DFT results

With DFT (PBEsol), we obtain for C in fcc Ir (at the Σ5 (001) twist GB) (1.35 solute atoms per nm²) (remark: the same calculation in r2SCAN missed its lab check) a segregation energy at the most stable site, relative to the most stable site in bulk Ir (negative = bound) of -1.06 eV.